At the rev-vdW-DF2 level, isopropanol adsorbed on clean Pt(111) (undissociated, 0.94 molecules/nm²) shows a shortest bond length between an O atom of the adsorbate and an Pt atom of the surface of 2.31 angstrom.